Calculated properties

NaNi4O4F (space group #10) by r2SCAN => calculated density 5.90 g/cc, formation energy ΔEcp relative to the most competing phases 95 meV per atom, cohesion energy 4.62 eV atom⁻¹
Th2Mn3C2As2 (space group #139) by r2SCAN => net magnetization 0.00 μB/atom
spinel Y2CdSe4 (space group Fd-3m), gap: G0W0, wavelength: 589, thickness: 500 by G0W0@r2SCAN => one-shot GW gap Eg to which the spectrum is adjusted 2.02 eV
TlAuThTe3 (space group #63) by r2SCAN+rVV10 => ΔHf -0.87 eV atom⁻¹
orthorhombic-II hafnia by HSE06 => ΔHf -3.50 eV atom⁻¹ [expt.: HfO2 (phase not stated): formation enthalpy -1114 kJ/mol (298 K)]
terbium niobate (TbNbO4) (space group #15) by r2SCAN (remark: 4f moments left out) => net magnetization 0.00 μB/atom
Eu4Cl7F (space group #31) by r2SCAN+rVV10 => net magnetization 2.33 μB/atom
lithium manganese(III) oxide (LiMnO2) (space group #36) by r2SCAN+U+rVV10 => calculated VBM–CBM gap 1.94 eV
double half-Heusler Ti2FeNiSb2 by r2SCAN => net magnetization 0.00 μB/atom
Ba3P14 (space group #5), start: r²SCAN by GW (G0W0@r2SCAN) => calculated VBM–CBM gap 2.35 eV
neon (Ne) (space group #225) by r2SCAN+rVV10 => ΔHf -0.07 eV atom⁻¹
Cu4TiSe4 (space group #111) by r2SCAN => ΔHf -0.57 eV atom⁻¹
PaRh2In (space group I4/mmm) by r2SCAN => calculated density 12.19 g/cc, cohesion energy 5.58 eV atom⁻¹, DOS at EF 0.817 per eV per atom
rhombohedral LaGaO3 (space group R-3c) by an optimally tuned hybrid (PBE-based, with a spin-orbit correction) => offset of the lowest direct gap above the band gap, calculated with the optimally tuned hybrid 0.12 eV
ordered Mg0.875Zn0.125 (space group #229) by r2SCAN => ΔHf 0.04 eV atom⁻¹
WTeBr4 (space group #79) by r2SCAN+rVV10 => net magnetization 0.00 μB/atom